* K3TiTa2O9 (P-3m1): HSE06 average DOS within approximately ±0.4 eV of the Fermi level 0.326 states/eV per atom
* CaSn2Sb2 (P21/m): r2SCAN (remark: doubtful) average DOS within approximately ±0.4 eV of the Fermi level 0.399 states/eV per atom
* Ga4N3As (Pm), neutral missing Ga atom (v_Ga) (site 7 of 8), 32-atom supercell: PBEsol average DOS within approximately ±0.4 eV of the Fermi level 0.101 states/eV per atom
* Fe2KRbSe4 (C2), P-for-Se substitution (P_Se) (5-fold site), on 1 of 16 sublattice sites: B1WC (remark: doubtful) calculated largest spacing between adjacent energy levels near the Fermi level 0.865 eV, calculated gap between the highest occupied and lowest unoccupied levels 0.865 eV
* (100)-oriented Sn2PdLa surface (Cmcm), d_slab = 6.7 Å: r2SCAN average DOS within approximately ±0.2 eV of the Fermi level 0.779 states/eV per atom
* SnNbTi2 (P4/mmm), Mo-for-Ti substitution (Mo_Ti), on 1 of 16 sublattice sites: HSE06 energy of substitution 0.36 eV
* (110)-oriented Zn2CaSr3 surface (P4/mmm), d_slab = 5.5 Å: r2SCAN (remark: doubtful) average DOS within approximately ±0.2 eV of the Fermi level 0.869 states/eV per atom
* ferrite (Fe), W at a substitutional site (W_Fe), on 1 of 32 sublattice sites: r2SCAN energy of substitution 0.55 eV
* AlCrHfC (P-6m2), neutral Al self-interstitial (Al_i), 32-site supercell, all Δμ = 0 relative to the elemental phases: rev-vdW-DF2 (remark: doubtful: it includes the strain energy of another functional's geometry) formation energy E_f 0.93 eV
* La3FeAl3Si2 (P31m), Ge substituting for Si, 1 in 6: PBEsol energy of substitution -0.28 eV
* Zr6CI12 (R-3), neutral missing I atom (v_I) (2-fold site), 38-atom supercell: r2SCAN total spin magnetic moment of the cell 1 μ_B, largest on-site spin moment 0.234 μ_B
* Cd4PbTe5 (Imm2): HSE06 cell length a 4.674 Å, lattice parameter b 24.16 Å, c 6.668 Å, crystal density 5.711 g cm⁻³, average nearest-neighbour interatomic distance 2.870 Å, minimum atomic pair distance r_min 2.836 Å